Compound & Symmetry & Method & Result \\
\hline
Sb$_{3}$Te$_{2}$ & R$\bar{3}$m & r2SCAN+rVV10 & density 6.60 g/cm³; energy above competing phases 36 meV/atom; cohesive energy 2.73 eV/atom; states at Fermi level 0.54 per eV per atom \\
Sr2In2S5 & P-3m1 & r2SCAN+rVV10 & density 3.88 g/cm³; energy above competing phases 96 meV/atom; cohesive energy 4.20 eV/atom \\